DFT results

r²SCAN run on the Σ43 (761)[-111] symmetric tilt grain boundary in bcc Nb finished: shortest Nb-Nb distance = 2.58 Å